First-principles data

| formula | space group | functional | enthalpy of mixing ΔH_mix from the Cm end members Cd2Hg2ZnS5 and Cd2Hg2ZnSe5 [meV atom⁻¹] |
|---|---|---|---|
| Cd2Hg2ZnSe4S | Cm | PBEsol | 4.222 |